r2SCAN ΔSCF run on zincblende boron arsenide, Cu-for-B substitution, charge -2, atom: B with 4 As at 2.05 to 2.08 Å, 3.4 Å from the defect (remark: such values missed their lab check, which had only other elements; one k-point can split like atoms by about 0.3 eV) finished: core-level B 1s binding-energy shift (relative to the perfect crystal) = -0.89 eV, initial-state part of the B 1s shift (relative to the perfect crystal) = -0.88 eV, final-state (screening) part of the B 1s shift (relative to the perfect crystal) = -0.01 eV
r2SCAN ΔSCF run on cubic boron nitride, vacancy–H complex (V_N–H_i), charge +2, atom: B with 3 N at 1.48 Å, 1.8 Å from the defect (remark: such values missed their lab check, which had only other elements; the H fills the vacancy) finished: core-level B 1s binding-energy shift (relative to the perfect crystal) = 1.85 eV, initial-state part of the B 1s shift (relative to the perfect crystal) = 2.07 eV, final-state (screening) part of the B 1s shift (relative to the perfect crystal) = -0.22 eV
PBEsol ΔSCF on r2SCAN geometries run on B1 magnesia, B–Sc complex (B_Mg–Sc_Mg), charge +2, atom: B with 3 O at 1.40 to 1.41 Å and 3 Mg at 2.43 to 2.44 Å, part of the defect (remark: such values missed their lab check, which had only other elements) finished: core-level B 1s binding-energy shift (relative to B on Mg's site at charge +1) = 0.27 eV
PBEsol ΔSCF on r2SCAN geometries run on 4H-silicon carbide, B–Cl complex (B_C–Cl_C), 4H polytype, charge +2, on the C site with 4 Si at 1.88 to 1.90 Å and the C site with 4 Si at 1.89 Å, atom: B with 4 Si at 1.85 to 1.94 Å, part of the defect (remark: such values missed their lab check, which had only other elements) finished: core-level B 1s binding-energy shift (relative to B on Si's site at charge -1) = -2.24 eV
PBEsol ΔSCF on r2SCAN+rVV10 geometries run on wurtzite ZnO(10-10) face after fluorination to 11.9 F atoms per nm², B atom (in B2H6; bonded to 3 H, and to O of the surface) of reacted B2H6 (rearranged), coverage = 0.75/nm2 (remark: not checked against measurements; the surface is metastable, as it has a lower form; other products may be lower) finished: core-level B 1s binding-energy shift (relative to B bonded to 4 H and B in gaseous B2H6) = -0.35 eV
HSE06 ΔSCF on r2SCAN+rVV10 geometries run on aminated m-HfO2(001) surface with bridging NH2 and bridging OH coverages of 3.8 and 3.8 nm⁻², respectively, B atom (bonded to 3 Cl, and to O of the surface) of intact adsorbed BCl3, coverage = 0.95/nm2 (remark: not checked against measurements; the surface is metastable, as it has a lower form) finished: core-level B 1s binding-energy shift (relative to B bonded to 3 Cl in gaseous BCl3) = -2.74 eV
PBEsol ΔSCF on r2SCAN geometries run on zincblende gallium(III) arsenide in F-43m, no. 216, B–Cu complex (B_Ga–Cu_Ga), charge 0, atom: B with 4 As at 2.13 to 2.18 Å, part of the defect (remark: such values missed their lab check, which had only other elements; the ground state's spin is unsure; one k-point can split like atoms by about 0.3 eV; less sure, as charge may have moved towards the hole) finished: core-level B 1s binding-energy shift (relative to B on Ga's site at charge 0) = -0.21 eV
RPBE ΔSCF on r2SCAN+rVV10 geometries run on pristine copper (111) substrate, B atom (in BH2; bonded to 2 H, and to 3 Cu of the surface) of the adsorbed product of the step BH3 → BH2* + H*, coverage = 1.14/nm2 (remark: not checked against measurements; the product may have lower forms) finished: core-level B 1s binding-energy shift (relative to B bonded to 3 H in gaseous BH3, after adding the adsorbate-free surface's work function) = -5.28 eV
r2SCAN ΔSCF on r2SCAN+rVV10 geometries run on pristine molybdenum (110) substrate, B atom (in B2H5; bonded to 3 H and B, and to 3 Mo of the surface) of the adsorbed product of the step B2H6 → H* + B2H5* (B2H6 dissociates at its B-H bond), coverage = 0.89/nm2 (remark: not checked against measurements; the product may have lower forms) finished: core-level B 1s binding-energy shift (relative to B bonded to 4 H and B in gaseous B2H6, after adding the adsorbate-free surface's work function) = -2.70 eV, initial-state part of the B 1s shift (relative to B bonded to 4 H and B in gaseous B2H6, after adding the adsorbate-free surface's work function) = 1.22 eV, final-state (screening) part of the B 1s shift (relative to B bonded to 4 H and B in gaseous B2H6, after adding the adsorbate-free surface's work function) = -3.92 eV